Computed values

cubic boron arsenide [F-43m], phosphorus incorporated on the boron sublattice, neutral defects, 1 × 10²⁰ cm⁻³, 300 K, RTA by r²SCAN + T-matrix and Boltzmann transport (remark: this method missed its lab check; rough, as its electronic state depends on the k-points) -> phonon frequency f_50 at 50% of the accumulated κ_ph 4.4 THz, mean free path below which phonons carry 50% of the heat 110 nm
zinc-blende indium(III) phosphide, vacancy on the P sublattice, BTE-RTA, T = 300 K, q = +3, n_def = 1e20 cm⁻³, carrier-phonon scattering not included by HSE06 (partly with r²SCAN force constants) + T-matrix and Boltzmann transport (remark: the same calculation in r2SCAN missed its lab check on dopants that give free carriers; the defect's scattering is probably a little low; a lower structure may have been missed; this charge state may not be the stable one) -> phonon frequency f_50 at 50% of the accumulated κ_ph 0.78 THz, mean free path below which phonons carry 50% of the heat 530 nm
boron nitride [F-43m], interstitial fluorine atom, BTE-RTA, T = 300 K, q = +1, n_def = 1e20 cm⁻³, carrier-phonon scattering not included by HSE06 (partly with r²SCAN force constants) + T-matrix and Boltzmann transport (remark: the same calculation in r2SCAN missed its lab check on dopants that give free carriers; the defect's scattering is probably a little low; from a small supercell, whose images affect the defect strongly) -> phonon frequency f_50 at 50% of the accumulated κ_ph 8.0 THz, mean free path below which phonons carry 50% of the heat 330 nm
c-silicon, lead at a substitutional site, neutral defects, 1 × 10²⁰ cm⁻³, 300 K, RTA by r²SCAN + T-matrix and Boltzmann transport (remark: this method missed its lab check) -> phonon frequency f_50 at 50% of the accumulated κ_ph 3.9 THz, mean free path below which phonons carry 50% of the heat 77 nm
4H-silicon carbide, copper incorporated on the silicon sublattice, 4H structure, hexagonal Si site, charge-neutral, spin moment 3 μ_B, 1×10²⁰ defects per cm³, at 300 K in the relaxation time approximation by r²SCAN + T-matrix and Boltzmann transport (remark: this method missed its lab check; leaves out scattering by the defect's spin or reorientation) -> phonon frequency f_50 at 50% of the accumulated κ_ph 2.6 THz, mean free path below which phonons carry 50% of the heat 1700 nm
zinc-blende boron phosphide [F-43m], interstitial oxygen atom, neutral defects, 1 × 10²⁰ cm⁻³, 300 K, RTA by HSE06 (partly with r²SCAN force constants) + T-matrix and Boltzmann transport (remark: the same calculation in r2SCAN missed its lab check; from a small supercell, whose images affect the defect strongly) -> phonon frequency f_50 at 50% of the accumulated κ_ph 4.1 THz, mean free path below which phonons carry 50% of the heat 430 nm
zinc-blende AlAs [F-43m], Si on As's site, charge -1, no free-carrier scattering, 1e20 defects/cm³, 300 K, relaxation-time approximation by PBEsol (partly with r²SCAN force constants) + T-matrix and Boltzmann transport (remark: the same calculation in r2SCAN missed its lab check on dopants that give free carriers; the defect's scattering is probably a little low) -> phonon frequency f_50 at 50% of the accumulated κ_ph 1.7 THz, mean free path below which phonons carry 50% of the heat 340 nm
wurtzite AlN [P63mc], As on Al's site, neutral, 1e20 defects/cm³, 300 K, relaxation-time approximation by HSE06 (partly with r²SCAN force constants) + T-matrix and Boltzmann transport (remark: the same calculation in r2SCAN missed its lab check) -> phonon frequency f_50 at 50% of the accumulated κ_ph 5.2 THz, mean free path below which phonons carry 50% of the heat 68 nm